intermetallic Fe₂Co₂PtNi (P4mm, tetragonal), biaxial ε∥ = -2.4%, (001) plane
functional: EAM (force field)
E_strained − E_unstrained: 6.407 meV per atom
half-trace of the in-plane stress tensor (compression negative): -3.530 GPa

SnGeO₄ (Cmmm, orthorhombic)
functional: HSE06@PBE
calculated minimum direct band gap: 2.805 eV

Pb2GaSbO6 (P4/mmm), -1% biaxial strain in the (100) plane
functional: GGA-PBE
calculated minimum direct band gap: 0.586 eV

InB₃Sb₄ (P4̄3m, cubic)
functional: GGA-PBEsol
remark: without LO-TO splitting
highest phonon wavenumber at q = 0 (without LO–TO splitting): 523 1/cm

barium calcium titanium oxide Ba₂CaTi₃O₉ (Cmmm, orthorhombic), shear strain of +3.6% between the [001] and [100] directions
functional: rigid-ion Morse (force field)
E_strained − E_unstrained: 6.257 meV per atom
τ_shear: 4.510 GPa

tantalum niobium germanide TaNbGe₂ (R3̄m, rhombohedral)
functional: MACE-MPA-0 (machine-learned potential)
Voigt–Reuss–Hill shear modulus: 55.87 GPa
E_Hill: 148.5 GPa
elastic stiffness constant C11: 222.2 GPa
elastic stiffness constant C12: 87.76 GPa
elastic stiffness constant C13: 127.5 GPa
elastic stiffness constant C33: 174.8 GPa

platinum palladium silicide Pt₃PdSi₄ (Pm, monoclinic)
functional: DFT-LDA
cell volume per atom: 14.7 Å^3/atom

ilmenite-type zinc metatitanate (R3̄, rhombohedral)
functional: rev-vdW-DF2
harmonic average of the effective mass of holes over crystal directions: 1.424 m_e

intermetallic BaPb (Cmcm, orthorhombic), biaxial ε∥ = +1.6%, (001) plane
functional: PBEsol+D3
DOS near EF (about ±0.2 eV): 0.448 states/eV per atom

hafnium molybdenum nitride HfMoN₂ (P6̄m2, hexagonal)
functional: r²SCAN
formation energy: -1.03 eV per atom

magnesium chromium silver carbide Mg₂CrAg₅C₂ (P4/mbm, tetragonal)
functional: GGA-PBE
maximum site-projected spin moment: 3.580 μ_B

titanium tin fluoride TiSnF₈, 2D sheet, under an in-plane biaxial strain of +2%
functional: GGA-PBEsol
conduction band minimum below the vacuum level: 6.53 eV

rhombohedral vanadium sesquioxide
functional: GGA-PBEsol
remark: not the ground state
volumetric mass density: 5.271 g/cm3
nearest-neighbor distance averaged over all atoms: 1.945 Å
cell parameter a: 4.813 Å
cell length c: 14.12 Å
average V-site bond length (6 nearest neighbors): 1.984 Å
measured: density = 5.0216 g/cm³ (corundum, 298 K, X-ray diffraction), a = 4.952, c = 14.005 Å (corundum, 298 K)

IrZrP2 (P4/nmm)
functional: r²SCAN
elastic stiffness constant C33: 271.1 GPa
elastic stiffness constant C44: 75.95 GPa
VRH Poisson's ratio: 0.326

W₂S₃Se, 2D sheet
functional: r²SCAN
remark: doubtful
ionisation energy: 5.51 eV

gallium aluminum arsenide Ga₃Al₅As₈ (P3m1, trigonal), P3m1 site ordering, fraction of unlike pairs = 38%
functional: PBEsol+D3(BJ)
calculated minimum direct band gap: 0.939 eV